thortveitite-type In2Ge2O7 (C2/m) was studied in GGA-PBE, where its calculated bandgap energy equals 1.84 eV. Experiment gives it a band gap of 4.43 eV.
Al3GaSb4 (P-43m) (+2% isotropic strain within the (001) plane) was studied in LDA (VWN), where its calculated bandgap energy equals 0.19 eV.